crystal  space group  case  method  remark  electron band mass [m₀]
HfSnTi2O8  P2, No. 3  -  DFT (LDA)  doubtful  1.29
InGa3O6  Cm, No. 8  under biaxial strain of +4.5% in the (001) plane  PBE+D3(BJ)  -  0.17
GeSiO4  C2221  -  DFT-PBE  -  0.54
Ga6PAs5  Cm, No. 8  under biaxial strain of -2.25% in the (001) plane  DFT-PBE  -  0.04